First-principles data

Q: What does r2SCAN meta-GGA give for H interstitial in low-density amorphous InGaZnO4 (4.75 g/cm³) (remark: a learned potential made the glass; the activation energy is too high, to judge by measurements)?
A: The spread (σ) between samples of the long-range migration energy barrier from the most stable site, charge +1 is 0.18 eV.